Simulation summary

K2ThMo3O12 (space group C2/c) was studied in DFT-r2SCAN, where its d_NN(Mo–O) equals 1.72 Å, its d_NN(Th–O) equals 2.33 Å and its d_NN(K–O) equals 2.70 Å.
FePd3Pt2 (space group No. 65) was studied in DFT-r2SCAN, where its N(E_F) with SOC equals 0.72 per eV per atom.